Calculated properties

amorphous In-Zn oxide (In:Zn = 1:3), Zn atom (bonded to 4 O; to 5 O without the defect; 3.48 Å from the defect) at interstitial H (charge +1; as a hydroxyl; nearest metals Zn at 2.3 Å, In at 2.7 Å, Zn at 2.7 Å, Zn at 2.8 Å and In at 2.8 Å) by r2SCAN (remark: such values missed their lab check; a learned potential made the glass) => nuclear quadrupole coupling constant C_Q of ⁶⁷Zn 39.9 MHz, η (EFG) 0.36
O vacancy with added 2 F near the interface of amorphous Al2O3 on β-Ga2O3(-201), 1.1 Å into the amorphous Al2O3 from interface 1 by HSE06 (remark: one site in one model; not checked against measurements) => binding energy (positive if bound) relative to 2 separate atoms of interstitial F 5.2 Å into the amorphous Al2O3 (Fermi level at the CBM of β-Ga2O3) 3.56 eV
H loss from adsorbed CH3NCH2 to give CH3NCH* and H* on β-Mo2N(001) with Mo/N termination by harmonic transition-state theory on optB88-vdW//rev-vdW-DF2 (remark: the same calculation in rev-vdW-DF2 missed its lab check on barriers) => log10(k1/s⁻¹), forward step, T = 200 °C 9.9, log10(k1/s⁻¹), forward step, T = 300 °C 10.5, log10(k1/s⁻¹), forward step, T = 400 °C 10.9, log10 kb (s⁻¹ per site, unit coverages) at 300 °C 8.9, log10 of the reactive sticking coefficient at 300 °C 0.0
clean Ru(0001), reaction Hf(NMe2)4 → Hf(NMe2)3* + NMe2* (Hf(NMe2)4 = tetrakis(dimethylamido)hafnium) at a full inhibitor layer of CF3COOH (bound by CF3COOH → C2O2F3* + ½ H2; 6.3 per nm²), less one molecule per cell,, 1.57 nm² cell, gas at 10 Pa by transition-state theory on optB88-vdW//r2SCAN+rVV10 (remark: not checked against measurements; the adsorbed precursor is ionized, so this holds only at about one per cell; the inhibitors move aside, over an unknown barrier; with estimated vibrations) => common logarithm of the forward reaction rate coefficient (per second, from the adsorbed state) at 250 °C -10.3
8-layer MoSe2 slab with the stacking sequence AbA BcB CaC AbA BcB CaC AbA BcB, sites lettered from the bottom, anions in capitals by r2SCAN+rVV10 => vertical distance between the adjacent surface atomic planes of layers 7 and 8, counted from the bottom 3.254 Å
wurtzite GaN (space group P63mc), Cd on Ga's site next to a vacancy of N, net spin 1 μB at charge +1 and 0 μB at charge 0 by DD-r2SCAN + one-dimensional multiphonon theory with HSE06 coupling (remark: one charge is never the lowest (negative U); other routes probably dominate; such values missed their lab check badly, and real capture can be far faster) => σn(T = 300 K) for direct multiphonon capture of an electron at a defect of charge +1 6.9e-24 cm²
amorphous InGaZnO4 with a low mass density of 4.75 g cm⁻³, Zn atom (neighbours O at 1.83 and 2.09 Å; H at 1.63 Å; nearest metal In at 2.76 Å; 1.63 Å from the defect) at an O vacancy holding one H (charge 0; as H on metal; the missing O was bonded to 2 In and 1 Zn; nearest metals Zn at 1.7 Å, In at 2.3 Å, In at 2.4 Å, Ga at 3.2 Å and Ga at 3.7 Å) by LAK on r2SCAN geometries (remark: a learned potential made the glass; this form is never the stable one in HSE06) => s-orbital spin population in the atom's PAW sphere -0.002 electrons, on-site p spin magnetisation within the PAW radius 0.021 electrons, local d spin magnetization in the PAW sphere 0.011 electrons
m-HfO2, Y substitutional on Hf, charge -1, no free-carrier scattering, averaged over directions by r2SCAN + T-matrix and Boltzmann transport (remark: this method missed its lab check on dopants that give free carriers; the defect's scattering is probably a little low; the host's anharmonic force constants fit less well than usual) => defect density required to reduce the lattice thermal conductivity by 10% at 300 K 1.7e+20 per cm³
bare TiN(100), reaction Ru(C6H6)(chd) → Ru(chd)* + C6H6* (Ru(C6H6)(chd) = (benzene)(1,3-cyclohexadiene)ruthenium) at a full inhibitor layer of aniline (bound by aniline → C6H6N* + ½ H2; 4.5 per nm²), less one molecule per cell,, 1.78 nm² cell, gas at 10 Pa by transition-state theory on r2SCAN+rVV10 (remark: not checked against measurements; from a constrained structure, not a true saddle; its electronic state is in doubt; with estimated vibrations) => log10 of the prefactor of the reaction from the adsorbed state in s⁻¹ at 250 °C 13.0, common logarithm of the forward reaction rate coefficient (per second, from the adsorbed state) at 250 °C -17.5
the gas-phase reaction WCl5 + H2O → WCl4(OH) + HCl by transition-state theory on CCSD(T)//PBE0-D3(BJ) (remark: not checked against measurements; spin-orbit coupling is treated only roughly; the barrier from the reactants' complex may be much higher) => log10 of the pseudo-first-order rate constant in s⁻¹ at 100 Pa of co-reactant and 200 °C 1.1, log10 of the pseudo-first-order rate constant in s⁻¹ at 100 Pa of co-reactant and 300 °C 1.4, log10 of the pseudo-first-order rate constant in s⁻¹ at 100 Pa of co-reactant and 400 °C 1.7
YNiAl3 (space group Pnma), r2SCAN structure, axes b < a < c by LAK + Boltzmann transport with a constant relaxation time (remark: the same calculation in r2SCAN missed its lab check on Hall coefficients for a constant mean free path; a component's sign depends on the scattering that is assumed; so anisotropic that a polycrystal's value can lie far from the mean) => normal Hall coefficient at 295 K (low field along a, negative for n-type conduction) 4.62 ×10⁻¹⁰ m³/C, ordinary Hall coefficient R0 at 295 K in a weak field parallel to b (negative for electron-like carriers) 6.09 ×10⁻¹⁰ m³/C, RH (ordinary, B → 0, B ∥ c, T = 295 K, negative if electron-like) 1.50 ×10⁻¹⁰ m³/C, ordinary Hall effect (OHE) coefficient averaged over orientations at 295 K (weak field, negative for electrons) 4.07 ×10⁻¹⁰ m³/C
clean Pt(111), reaction MoO2Cl2 → MoO2Cl* + Cl*, 1.07 nm² cell by r2SCAN+rVV10 (remark: its electronic state is in doubt) => dTS(Mo–Cl) of the bond cleaved in the reaction 3.73 Å, lower bound on ν_imag of the transition state 55 cm^-1, ΔZPE‡ relative to the separated reactants -0.01 eV
gas-phase dissociative electron attachment e⁻ + TiCl2(NMe2)2 → TiCl(NMe2)2 + Cl⁻ by r2SCAN-D4//ωB97X-D3(BJ) (remark: not checked against measurements) => 0 K thermochemical threshold energy 1.17 eV
SiCl2I2 adsorbate on NiSi2(111), Si-terminated by optB88-vdW//rev-vdW-DF2 (remark: the same calculation in rev-vdW-DF2 missed its lab check on binding energies) => Gibbs free energy change on adsorption (harmonic) at 200 °C and 10 Pa 0.62 eV, Gibbs free energy change on adsorption (harmonic) at 300 °C and 10 Pa 0.88 eV, Gibbs free energy change on adsorption (harmonic) at 400 °C and 10 Pa 1.14 eV
free pair of neutral helium and nitrogen atoms, lowest electronic state found, relative to the separate atoms by scalar-relativistic Hartree-Fock (remark: not checked against measurements) => energy relative to the separated atoms at R = 2 Å 0.320 eV, energy relative to the separated atoms at R = 2.2 Å 0.152 eV, energy relative to the separated atoms at R = 2.4 Å 0.071 eV, energy relative to the separated atoms at R = 2.6 Å 0.033 eV
diamond-cubic Ge (space group Fd-3m), V on Ge's site, charge -1, 2 unpaired electrons, no free-carrier scattering, 1e20 defects/cm³ by r2SCAN + T-matrix and Boltzmann transport (remark: this method missed its lab check on dopants that give free carriers; leaves out scattering by the defect's spin or reorientation) => mean inverse phonon lifetime at 0.5 THz from the defect mass difference alone 0.00097 ns⁻¹, mean inverse phonon lifetime at 1 THz from the defect mass difference alone 0.017 ns⁻¹, mean inverse phonon lifetime at 1.5 THz from the defect mass difference alone 0.11 ns⁻¹, mean inverse phonon lifetime at 2 THz from the defect mass difference alone 0.80 ns⁻¹, mean inverse phonon lifetime at 3 THz from the defect mass difference alone 3.6 ns⁻¹, mean inverse phonon lifetime at 4 THz from the defect mass difference alone 2.2 ns⁻¹
polar o-phase (Pca21) Hf0.5Zr0.5O2 (101) film with 8 layers of metal ions and vacuum on both sides, polar axis c, Hf and Zr in alternate planes, 1×2 cell, with 1 × (OH⁻ added on the positive face and H⁺ added on the negative face) per 74 Å² cell by PBEsol on r2SCAN+rVV10 geometries (remark: not checked against measurements; includes the effect of the field from its faces' net charge) => surface excess energy per unit area relative to the parent crystal and gaseous H2O at 0 K, averaged over both sides 1.470 J m-2, energy measured from the monoclinic (P21/c) bulk and a reservoir of free H2O at 0 K 477.2 meV per cation, energy of reaction of the pristine film with H2O, per charge pair formed on its faces (negative if exothermic) -3.327 eV
bare Si(100), with buckled dimers (p(2×2)), Cl atom (bonded to Si) of intact adsorbed SiMe2Cl2, coverage 0.85 per nm² by HSE06 ΔSCF on r2SCAN+rVV10 geometries (remark: not checked against measurements; at best metastable, as a reacted form is lower) => core-level Cl 2p3/2 binding-energy shift (relative to Cl bonded to Si in gaseous SiMe2Cl2) -0.11 eV
Si_DB–S complex (Si back-bonded to Ge, O and Si) close to the interface of the HfO2/SiO2 bilayer with Si0.75Ge0.25(001) fully strained to Si, 0.6 Å into the Si0.75Ge0.25 from interface 1, the upper (001) face of Si0.75Ge0.25 against SiO2 by TASK (remark: one site in one model; shallow levels aren't counted; a lower structure may be missing; the passivant also bonds to other atoms; the defect moves or rebonds away from this site) => stable charge state at the VBM of Si0.75Ge0.25 1 e, lowest-energy charge state with the Fermi level at the Si0.75Ge0.25 CBM -1 e
α-CaF2, Si substitutional on Ca by r2SCAN with HSE06 band edges (remark: such peaks were too low in GaN) => luminescence peak if a centre of charge -1 captures a hole radiatively 5.41 eV
α-cristobalite SiO2(101) with 4.9 single silanols per nm², reaction O-AlMe2* + O → O-AlMe(CH2)* + OH (hydrogen abstraction by a radical; following O-H* + AlMe3 → O-AlMe2* + CH4; the grafted Al is bonded to one O and one OH of the surface), 1.63 nm² cell by RPBE//r2SCAN+rVV10 (remark: not checked against measurements; its electronic state is in doubt) => backward barrier from the adsorbed products 0.17 eV, overall reaction barrier, maximum energy rise from any state to a subsequent state, including product desorption 0.26 eV
the gas-phase dissociative electron attachment e⁻ + IrF4 → IrF3⁻ + F by B2GP-PLYP-D3(BJ)//ωB97X-D3(BJ) (remark: not checked against measurements; a ground state's spin is unsure) => 0 K thermochemical threshold energy 0.85 eV
F_i in a-In-Ga-O (In:Ga = 3:1), at a site where it rests at charge -1 as a fluoride ion, with F bonded to Ga at 1.86 Å, In at 2.55 Å, Fermi level at the conduction band minimum, against ½F2 by HISS (remark: a learned potential made the glass; not checked against measurements; one site in one model) => charged-state formation energy (q = -1) -3.42 eV
the reaction SiFCH3* → CH3* + SiF* on Si-terminated PtSi(011) (axes b < a < c) by harmonic transition-state theory on rev-vdW-DF2 (remark: this method missed its lab check on barriers) => log10(k1/s⁻¹), forward step, T = 200 °C 1.3, log10(k1/s⁻¹), forward step, T = 300 °C 3.2, log10(k1/s⁻¹), forward step, T = 400 °C 4.6, log10 kb (s⁻¹ per site, unit coverages) at 300 °C -1.2
SnF(NH2)⁻ + F dissociation channel of isolated SnF2(NH2)⁻ by ωB97M-V//ωB97X-D3(BJ) (remark: not checked against measurements) => ΔE_diss(0 K) 5.60 eV
one W atom on suspended single-layer 1T-HfSe2 with a closest-spaced pair of V_Se, one per face by RPBE on r2SCAN+rVV10 geometries (remark: not checked against measurements; may not be converged; the empty opening is metastable; assumes that the spin changes freely) => permeation barrier across the sheet, referenced to the landing site 1.17 eV
amorphous indium zinc oxide with an atomic In:Zn ratio of 1:1, O atom (bonded to 3 Zn; 3.59 Å from the defect) at an O vacancy (charge +2; the missing O was bonded to 2 In and 1 Zn; nearest metals In at 2.0 Å, In at 2.1 Å, Zn at 2.8 Å, Zn at 3.3 Å and Zn at 3.5 Å) by HSE06 on r2SCAN geometries (remark: such values missed their lab check; a learned potential made the glass) => ¹⁷O NMR quadrupolar coupling parameter C_Q 4.00 MHz
4H-SiC (space group P6_3mc, #186), Mo substitutional on Si, 4H polytype, charge +2, on the Si site with 4 C at 1.89 to 1.90 Å by r2SCAN (remark: such values missed their lab check; the frozen core may make Si's shifts 10 to 20% too large) => Si 2p binding-energy shift from the defect-free crystal in the initial-state approximation (average of 11 atoms 3.1 Å from the defect center) 0.95 eV
In-Ga-Zn oxide (amorphous, 5:1:6 metal atomic ratio), O atom (bonded to 2 In and 2 Zn; 3.11 Å from the defect) at interstitial H (charge +1; as a hydroxyl; nearest metals Zn at 2.4 Å, Zn at 2.6 Å, In at 2.7 Å, In at 2.9 Å and Zn at 3.0 Å) by r2SCAN (remark: not checked against measurements; a learned potential made the glass; without the cell's charged background, about 0.2 eV higher per unit of positive charge; with the core hole its sign may differ) => O 1s XPS binding energy shift (initial-state approximation) referenced to the mean of all O sites in the defect-free film -0.16 eV, initial-state contribution to the O 1s binding energy shift, referenced to the same atom with no defect present 0.01 eV
gas-phase dissociation AlCl(OSiMe3)⁻ → AlCl⁻ + OSiMe3 by ωB97M-V//ωB97X-D3(BJ) (remark: not checked against measurements) => ΔE_diss(0 K) 5.63 eV
PF3 adsorbed on the (111) face of NiSi terminated by both nickel and silicon and already bearing 13.0 silicon adatoms per square nanometer, 1.54 nm² cell by rev-vdW-DF2 (remark: this method missed its lab check on clean surfaces; the search may have missed a lower arrangement of the layer; the clean surface's cell may differ in width) => adsorption energy relative to that on the clean surface (positive = destabilized) 0.52 eV
the gas-phase dissociative electron attachment e⁻ + SeEtF → SeF + C2H5⁻ by CCSD(T)//ωB97X-D3(BJ) (remark: not checked against measurements) => 0 K thermochemical threshold energy 2.92 eV